Calculated properties

## Ge(111) whose top Ge atoms each carry one H, after 1.6 O per nm² have adsorbed, reaction O(g) → O(surface), cell area 1.25 nm²
RPBE//r2SCAN+rVV10 results
remark: r2SCAN+rVV10 missed its lab check on metals
mean reaction energy (from zero up to this coverage): -5.18 eV

## initially unpassivated 4H-SiC(11-20) with 22.4 nm⁻² adsorbed O, reaction H2O(g) → O(surface) + H2(g), cell area 1.07 nm²
rev-vdW-DF2//r2SCAN+rVV10 results
remark: r2SCAN+rVV10 missed its lab check on metals; a lower structure may exist; a rebuilt layer, which a real surface needn't reach
mean reaction energy (from zero up to this coverage): -1.08 eV

## Si(110)-H surface (one H on each top Si atom) at an adsorbed HF coverage of 1.6 per nm², reaction HF(g) → HF(surface, split or whole), cell area 1.25 nm²
HSE06//r2SCAN+rVV10 results
remark: r2SCAN+rVV10 missed its lab check on metals; a rebuilt layer, which a real surface needn't reach
mean reaction energy (from 0.8 per nm² up to this coverage): -1.23 eV

## AlN(0001), with three F for every four top Al atoms, after replacing 3.0 N per nm² by 3 F each, reaction N(surface) + 3 HF(g) → 3 F(surface) + NH3(g), cell area 1.00 nm²
r2SCAN+rVV10 results
remark: not checked against measurements; a rebuilt layer, which a real surface needn't reach; the polar slab has an unscreened field
mean reaction energy (from zero up to this coverage): -4.83 eV
mean reaction energy (from 2.0 per nm² up to this coverage): -5.08 eV

## initially bare Rh(100), after adsorbing 13.9 F per nm², reaction F(g) → F(surface), 1.15 nm² cell
RPBE//r2SCAN+rVV10 results
remark: r2SCAN+rVV10 missed its lab check
mean reaction energy (from zero up to this coverage): -3.06 eV

## hydroxylated monoclinic ZrO2 (001) slab, 7.5 bridging OH per nm², 3.7 OH per nm² replaced by Br, reaction OH(surface) + 1/2 Br2(g) → Br(surface) + 1/2 O2(g) + 1/2 H2(g), cell area 1.07 nm²
RPBE//r2SCAN+rVV10 results
remark: not checked against measurements
mean reaction energy (from zero up to this coverage): 1.89 eV

## Ir(100) slab, initially bare, with Br surface coverage of 0.9 atoms per square nanometre, reaction HBr(g) → Br(surface) + 1/2 H2(g), cell area 1.18 nm²
RPBE//r2SCAN+rVV10 results
remark: r2SCAN+rVV10 missed its lab check
mean reaction energy (from zero up to this coverage): -0.99 eV

## initially bare α-MoO3(010), after replacing 1.5 O per nm² by S, reaction O(surface) + H2S(g) → S(surface) + H2O(g), cell area 1.29 nm²
RPA@PBEsol//r2SCAN+rVV10 results
remark: not checked against measurements; the slab may be too thin
mean reaction energy (from zero up to this coverage): -0.22 eV